Calculated properties

Q: What does HSE06 with independent particles, at long wavelengths give for stannite-type CdCu2SiTe4 (wavelength: 248)?
A: The independent-particle refractive index n(λ → ∞) from the HSE06 band structure is 2.94 and the static birefringence Δn (HSE06, IPA) is 0.072.

Q: What does HSE06 with independent particles, at long wavelengths give for Cu3Te3Y (No. 148) (wavelength: 160)?
A: The independent-particle refractive index n(λ → ∞) from the HSE06 band structure is 3.13 and the static birefringence Δn (HSE06, IPA) is 0.117.

Q: What does HSE06 with independent particles, at long wavelengths give for Cl2S3Tl8 (No. 12) (wavelength: 1550)?
A: The independent-particle refractive index n(λ → ∞) from the HSE06 band structure is 2.817 and the static birefringence Δn (HSE06, IPA) is 0.087.